| Formula | Symmetry | Case | Theory | Result |
|---|---|---|---|---|
| ordered Hf₀.₂₅Ti₀.₇₅N | R3̄m | +1% axial strain in the [0001] direction | r²SCAN | density of states within about 0.2 eV of the Fermi energy 0.373 states/eV per atom; strain energy Es 1.234 meV atom⁻¹; stress along the uniaxial loading direction (positive for tension) 4.123 GPa |
| TiZr₂O₆ | P3̄m1 | at 12 GPa | PBE | a 3.525 Å; lattice constant c 8.469 Å; density ρ 5.945 g cm⁻³; ⟨dNN⟩ 2.100 Å; distance from zirconium to the closest atom in its first coordination shell 2.150 Å; longest Zr bond length in the first coordination shell 2.228 Å |
| SnHfBiLiO₆ | F4̄3m | at 9 GPa | r²SCAN | a 7.958 Å; density ρ 8.028 g cm⁻³; ⟨dNN⟩ 2.149 Å; mean Sn-site bond distance (CN = 6) 1.981 Å |
| PbTiCSn | Pmm2 | at 3 GPa | PBE+D3(BJ) | calculated VBM–CBM gap 0.00 eV |